Calculated properties

Within r2SCAN+rVV10 shifted to the HSE06 gap, Cs$_2$MnNp$_2$Se$_6$ in C2/m is found to have a long-wavelength limit of the optical refractive index n$_∞$ of 2.36, a high-frequency dielectric constant ε$_∞$ of 5.59, a n(589 nm) of 2.46, a Δn(λ → ∞) of 0.285, a birefringence value (Δn) at λ = 589 nm of 0.476 and a direct absorption onset at α = 1 μm⁻¹ of 1.88 eV.
strontium zinc oxysulfide in Pnma was studied in r2SCAN shifted to the HSE06 gap, where its long-wavelength limit of the optical refractive index n$_∞$ equals 2.03, its high-frequency dielectric constant ε$_∞$ equals 4.13, its n(589 nm) equals 2.10, its Δn(λ → ∞) equals 0.127, its birefringence value (Δn) at λ = 589 nm equals 0.148 and its ν$_d$ equals 23.
Within r2SCAN+rVV10 shifted to the HSE06 gap, BaAg$_2$SiSe$_4$ in I222 is found to have a long-wavelength limit of the optical refractive index n$_∞$ of 2.56, a high-frequency dielectric constant ε$_∞$ of 6.55, a n(589 nm) of 2.77, a Δn(λ → ∞) of 0.165, a birefringence value (Δn) at λ = 589 nm of 0.229 and a direct absorption onset at α = 1 μm⁻¹ of 2.58 eV.
Within r2SCAN+U shifted to the HSE06 gap, HfV$_2$O$_6$ in Cm is found to have a long-wavelength limit of the optical refractive index n$_∞$ of 2.23, a high-frequency dielectric constant ε$_∞$ of 4.98, a n(589 nm) of 2.31, a Δn(λ → ∞) of 0.151, a birefringence value (Δn) at λ = 589 nm of 0.181 and a ν$_d$ of 18.
Within r2SCAN+rVV10 shifted to the HSE06 gap, TlAuPuSe$_3$ in Cmcm is found to have a long-wavelength limit of the optical refractive index n$_∞$ of 3.66, a high-frequency dielectric constant ε$_∞$ of 13.4, a n(589 nm) of 2.82, a Δn(λ → ∞) of 0.591, a birefringence value (Δn) at λ = 589 nm of 0.828 and a direct absorption onset at α = 1 μm⁻¹ of 0.80 eV.
Within r2SCAN shifted to the HSE06 gap, braggite (PdPt$_3$S$_4$) is found to have a long-wavelength limit of the optical refractive index n$_∞$ of 3.68, a high-frequency dielectric constant ε$_∞$ of 13.6, a n(589 nm) of 4.62, a Δn(λ → ∞) of 0.098, a birefringence value (Δn) at λ = 589 nm of 0.634 and a direct absorption onset at α = 1 μm⁻¹ of 1.39 eV.
Within r2SCAN+U shifted to the HSE06 gap, Rb$_2$Fe$_4$O$_7$ in P$\bar{3}$1m is found to have a long-wavelength limit of the optical refractive index n$_∞$ of 2.09, a high-frequency dielectric constant ε$_∞$ of 4.37, a n(589 nm) of 2.18, a Δn(λ → ∞) of 0.063, a birefringence value (Δn) at λ = 589 nm of 0.079 and a ν$_d$ of 16.
Within r2SCAN shifted to the HSE06 gap + SOC, Sr$_4$Th$_3$ZrN$_8$ in R$\bar{3}$m is found to have a long-wavelength limit of the optical refractive index n$_∞$ of 2.66, a high-frequency dielectric constant ε$_∞$ of 7.05, a n(589 nm) of 2.87, a Δn(λ → ∞) of 0.206, a birefringence value (Δn) at λ = 589 nm of 0.028 and a direct absorption onset at α = 1 μm⁻¹ of 1.28 eV.
RbZnScCl6 in P-31c was studied in r2SCAN+rVV10 shifted to the HSE06 gap, where its long-wavelength limit of the optical refractive index n$_∞$ equals 1.70, its high-frequency dielectric constant ε$_∞$ equals 2.89, its n(589 nm) equals 1.73, its Δn(λ → ∞) equals 0.020, its birefringence value (Δn) at λ = 589 nm equals 0.024 and its ν$_d$ equals 36.
Within r2SCAN shifted to the HSE06 gap, NaYbCu2F8 in I422 is found to have a long-wavelength limit of the optical refractive index n$_∞$ of 1.49, a high-frequency dielectric constant ε$_∞$ of 2.21, a n(589 nm) of 1.50, a Δn(λ → ∞) of 0.027, a birefringence value (Δn) at λ = 589 nm of 0.029 and a ν$_d$ of 81.
TlSrTbBr$_6$ in P$\bar{3}$1c was studied in r2SCAN+rVV10 shifted to the HSE06 gap, where its long-wavelength limit of the optical refractive index n$_∞$ equals 1.85, its high-frequency dielectric constant ε$_∞$ equals 3.42, its n(589 nm) equals 1.90, its Δn(λ → ∞) equals 0.020, its birefringence value (Δn) at λ = 589 nm equals 0.021 and its ν$_d$ equals 24.
Within r2SCAN+rVV10 shifted to the HSE06 gap, Ba$_3$MnS$_5$ in I4/mcm is found to have a long-wavelength limit of the optical refractive index n$_∞$ of 2.76, a high-frequency dielectric constant ε$_∞$ of 7.63, a n(589 nm) of 2.36, a Δn(λ → ∞) of 0.248, a birefringence value (Δn) at λ = 589 nm of 0.035 and a direct absorption onset at α = 1 μm⁻¹ of 1.04 eV.